Q: What does LDA give for Ga3AlP3Sb (space group P3m1)?
A: The formation energy is -0.27 eV per atom.

Q: What does LDA give for InYSc$_4$N$_6$ (space group C2/m) (remark: doubtful: it includes the strain energy of another functional's geometry)?
A: The formation energy is -1.92 eV per atom.

Task: estimate the LDA result for ordered Ge$_{0.5}$Sn$_{0.5}$C (space group P3m1).
Answer: formation energy 0.96 eV per atom

Task: estimate the PBE result for Sn$_4$Co$_8$Dy$_3$ (space group P6$_3$mc).
Answer: formation energy -0.30 eV per atom

Task: estimate the MACE-MPA-0 (machine-learned potential) result for PdNiGe (space group P4/nmm).
Answer: formation energy -0.46 eV per atom

Q: What does PBE give for WHfS4 (space group P-3m1) (remark: doubtful: it includes the strain energy of another functional's geometry)?
A: The formation energy is -1.08 eV per atom.

Task: estimate the LDA result for Bi$_2$Na$_2$Se$_3$S (space group Imm2).
Answer: formation energy -0.72 eV per atom

Task: estimate the SevenNet-l3i5+D3(BJ) (machine-learned potential) result for K2CaH2Cl2 (space group P4/mmm).
Answer: formation energy -1.36 eV per atom

Q: What does MACE-MPA-0 (machine-learned potential) give for CsSnI2Br (space group Imma) (C2/m order)?
A: The formation energy is -1.20 eV per atom.

Task: estimate the LDA result for ordered Sn$_{0.3}$Ge$_{0.7}$ (space group R3m) (remark: doubtful: it includes the strain energy of another functional's geometry).
Answer: formation energy 0.10 eV per atom

Q: What does PBE give for MgO (space group Pm-3n)?
A: The formation energy is -2.55 eV per atom.
In the lab, MgO (periclase, Fm-3m) shows a formation enthalpy of -143.84 kcal/mol.

Q: What does PBEsol give for Sr2H2ClBr (space group P4mm)?
A: The formation energy is -1.58 eV per atom.

Task: estimate the PBE result for Ga4NAsSb2 (space group R3m) (remark: doubtful: it includes the strain energy of another functional's geometry).
Answer: formation energy 0.08 eV per atom

Q: What does WC give for Hf$_2$CSn MAX phase (remark: doubtful: it includes the strain energy of another functional's geometry)?
A: The formation energy is -0.85 eV per atom.

Task: estimate the PBE result for ordered Hf$_{0.6}$Ti$_{0.4}$N (space group R$\bar{3}$m).
Answer: formation energy -1.72 eV per atom

Q: What does r2SCAN give for BiSn (space group Cmce)?
A: The formation energy is 0.16 eV per atom.